Calculated properties

Crystal  System  Functional  Remark  Result
loss of one Br atom from adsorbed SiBr₃Cl to the surface, forming SiBr₂Cl* and Br*, on Si-terminated TiSi₂ (C54) (111)  -  harmonic transition-state theory on RPBE//rev-vdW-DF2  -  log10 of the backward rate constant in site⁻¹ s⁻¹ at 300 °C and unit coverages 1.9; reactive sticking coefficient at 300 °C (log10) -12.4
the reaction acac* + N2H4* → Hacac* + NH2NH* on Mo(110)  Hacac: acetylacetone (enol), acac: acetylacetonate  harmonic transition-state theory on optB88-vdW//rev-vdW-DF2  the same calculation in rev-vdW-DF2 missed its lab check on barriers  log10 of the backward rate constant in site⁻¹ s⁻¹ at 300 °C and unit coverages 7.4
SiH₃OH* → SiH₂OH* + H* on Ru(0001)  -  harmonic transition-state theory on RPBE//rev-vdW-DF2  a bond is so stretched that an adsorbate may be little more than its pieces; it probably has a faster way to split; no saddle was found on the path; a reactant or product has no intact minimum  log10 of the backward rate constant in site⁻¹ s⁻¹ at 300 °C and unit coverages 6.8
CHOH* → COH* + H* on the Si-terminated tetragonal MoSi₂(112) surface  -  harmonic transition-state theory on rev-vdW-DF2  this method missed its lab check on barriers  log10 of the backward rate constant in site⁻¹ s⁻¹ at 300 °C and unit coverages 3.6